Calculations on CaAu2AgZn2 (space group P-3m1) with HSE12s yield a calculated bandgap of 0.0 eV. With BEEF-vdW, we obtain for substitutional Mo on the Nb site (next to 12 Nb, 1 Pd and 1 W) in intermetallic Nb6WPd (space group I4/mmm) (1/24 substitution) (remark: doubtful: it includes the strain energy of another functional's geometry) a substitution energy E_sub of -0.1 eV. Calculations on the (010) surface of ZrPt6Zn5 (space group Cmmm) (6.0 Å film) with GGA-PBEsol yield a surface energy γ of 1.8 J m⁻². Calculations on a neutral Hf vacancy defect (site 2 of 3) in Hf2SnGeO8 (space group Pmmm) (supercell of 24 atoms) with r²SCAN yield an average outward displacement of the defect's nearest neighbors of 0.135 angstrom and a largest displacement of a host atom of 0.194 angstrom. With HISS, we obtain for GaS2 (space group P-1) a calculated Eg^dir of 2.614 eV and an orientationally averaged effective hole mass (harmonic average) of 2.682 m_e. Calculations on Ba2AlTaO6 (space group Fm-3m) with GGA-PBEsol yield a calculated maximum gap around the Fermi energy of 3.654 eV and a calculated highest occupied to lowest unoccupied eigenvalue gap of 3.654 eV. Calculations on neutral interstitial Ba in ordered BaGa1.5Al0.5 (space group Fmmm) (supercell of 24 atoms) with r²SCAN yield a density of states within about 0.4 eV of the Fermi energy of 0.483 states/eV per atom. With GGA-PBEsol, we obtain for a (100) film of strontium manganese silicide SrMnSi (thickness ≈ 10 Å, indices referred to the ordered cell) a calculated bandgap of 0.0 eV. With optB86b-vdW, we obtain for Te substituting for W in scheelite SrWO4 (space group I41/a) (1 in 10) (remark: doubtful: it includes the strain energy of another functional's geometry) a substitution energy E_sub of 5.3 eV. Calculations on K2Li4SbAs (space group Pmm2) with LDA yield a bulk elastic modulus of 22 GPa. With GGA-PBEsol, we obtain for Cs2Rb2K4PdPt3Te8 (space group P1) (remark: doubtful) a me* of 0.48 m_e. Calculations on a sheet of Zr2SSeTe2 (space group Pm) (1 monolayer) with N12 yield a density of states within about 0.2 eV of the Fermi energy of 0.205 states/eV per atom.